Calculated properties

compound & space group & method & remark & total magnetic moment per atom [μB per atom] \\
\hline
AlZr$_6$C$_4$ & Cmcm, orthorhombic & r2SCAN & the magnetic order is undecided & 0.03 \\